Calculated properties

Crystal	Space group	Method	Atomic volume [Å^3/atom]
Cu₄PtPd₃	Im3̄m	r²SCAN	13.3
LiCsTeBr₆	P312	mBEEF	39.6
TiCa₂GeO₆	I4/m	r²SCAN	10.8
Cu2MgTiSTe3	Cm	HSE06	26.3
Sn₂Al₂GaRhSc₃	Amm2	HSE06	19.4
Sn₂CdZnO₆	R32	r²SCAN	11.9
Y₅LaP₆	C2/m	r²SCAN	23.8
U₂Cs₂O₆BrCl	Pm	r²SCAN	23.8